Computed values

- ordered Rb₀.₅Na₀.₅AgSe (C2/m): HSE06 E_f -0.66 eV atom⁻¹
- Al₅B₂P₂As₅ (R3m): SCAN (remark: doubtful: it includes the strain energy of another functional's geometry) E_f -0.31 eV atom⁻¹
- Ti₃Ga (I4/mmm): PET-OMat-S (machine-learned potential) E_f -0.32 eV atom⁻¹
- CdPtF₆ (P3̄1c): HSE06 (remark: doubtful: it includes the strain energy of another functional's geometry) E_f -1.82 eV atom⁻¹
- Mo₂NbGe₂ (P4/mbm): r2SCAN E_f -0.08 eV atom⁻¹
- La₄TiAsTe₂ (P2/m): MACE-MPA-0 (machine-learned potential) E_f -0.89 eV atom⁻¹
- Sb2O3 (Cmcm): optB88-vdW (remark: doubtful: it relaxed to a cell whose proportions differ from the given one's by over 8%) E_f -1.14 eV atom⁻¹; vs measured: Sb4O6 (solid I): formation enthalpy -1417.1 kJ/mol, or -1.4687 eV/atom (298 K)
- ordered In₀.₂₅Ga₀.₇₅As₀.₂₅Sb₀.₇₅ (Amm2): PBEsol E_f -0.13 eV atom⁻¹
- TaSn₂S₂Se₄ (Cm): r2SCAN (remark: doubtful: it includes the strain energy of another functional's geometry) E_f -0.62 eV atom⁻¹
- MgYNO (Pca2₁): PBEsol E_f -2.24 eV atom⁻¹
- ordered Fe₂Ga₀.₅Al₂.₅ (P4/mmm), ferromagnetic: r2SCAN (remark: doubtful) E_f -0.11 eV atom⁻¹
- Al₃BP₄ (R3m): PBEsol E_f -0.33 eV atom⁻¹
- In2SnGeGa2Se6 (Amm2): PET-OMat-S (machine-learned potential) E_f -0.36 eV atom⁻¹
- In₅Ga₂Sb₇ (R3m): PBEsol E_f -0.07 eV atom⁻¹
- Cs₂TiF₂Br₄ (C2/m): HSE06 E_f -2.29 eV atom⁻¹
- GeSc2Te4 (I-4m2): r2SCAN (remark: doubtful: it includes the strain energy of another functional's geometry) E_f -0.94 eV atom⁻¹
- FeIrMnGa (F4̄3m): r²SCAN+rVV10 E_f -0.32 eV atom⁻¹
- Zr3TiSb4 (P-6m2), P-6m2 order with 50% unlike pairs: r2SCAN E_f -0.72 eV atom⁻¹
- HgBe₃S₃Se (Pmm2): PET-OMat-S (machine-learned potential) E_f -0.71 eV atom⁻¹
- Sn3Cd4S3Se4 (R3m): PET-OMat-S (machine-learned potential) E_f -0.46 eV atom⁻¹
- ordered Zn₀.₂Cd₀.₈S₀.₆Se₀.₄ (R3m): PET-OMAD-S (machine-learned potential) E_f -0.62 eV atom⁻¹
- ordered CuTe₀.₅S₀.₅ (Cmc2₁): optPBE-vdW E_f -0.08 eV atom⁻¹
- BaYCu2Sn2 (P-3m1): AM05 E_f -0.53 eV atom⁻¹
- VW₃S₂Se₆ (P6̄m2): HSE06+D3(BJ) (remark: doubtful: it includes the strain energy of another functional's geometry) E_f -0.75 eV atom⁻¹